At the HSE06 hybrid DFT level, Zr₃Pd₂In [P4/mmm, no. 123] shows a calculated band gap E_g of 0.0 eV.

According to HSE06 hybrid DFT, Ga₂Ti₂O₇ (0 1 0) [P2₁/c, no. 14] (9.8 Å film) has a calculated band gap E_g of 4.4 eV.

According to N12-SX, AgCu₂PSe₄ (1 0 0) [I-42m, no. 121] (14.3 Å film) has a calculated band gap E_g of 1.8 eV.

According to optB86b-vdW, a (10-10)-oriented film of Mg₃Sc₃Pd₂Au (about 12 Å thick (on the ordered crystal's own axes)) has a calculated band gap E_g of 0.0 eV.